Simulation summary

fcc Rh(001)/O/fcc Rh(001) junction with 3.5 O atoms per nm², sequence from the lowest layer up, close-packed atomic rows parallel to each other by r2SCAN + Landauer transport (remark: this method missed its lab check on sharp joins of pure metals; an idealized interface) -> specific resistance 0.150 fΩ m², mean electron reflection probability 26.2 %, Landauer conductance per area 1.747 ×10¹⁵ S/m²
Σ29 (423)[11-2] symmetric tilt grain boundary in bcc Ta by PBEsol + SOC + Landauer transport (remark: the same calculation in r2SCAN missed its lab check) -> specific resistance 0.654 fΩ m², mean electron reflection probability 53.5 %, Landauer conductance per area 0.8171 ×10¹⁵ S/m²